When silver perrhenate (I41cd) is calculated with MACE-MPA-0+D3(BJ) (machine-learned potential), the K0 is 32 GPa. When AgReO4 (I41/a) is measured, the bulk modulus is 31 GPa.
We ran PET-MAD-S 1.6 (machine-learned potential) on TaIrSi (tantalum iridium silicide) (Pnma) and found that its K0 is 227 GPa.
We ran PET-OMAD-S (machine-learned potential) on AlTi4Mo5 (P4/mmm) and found that its K0 is 162 GPa.
We ran DFT (PBEsol) on intermetallic Au4MnGa (Cmmm) and found that its K0 is 149 GPa.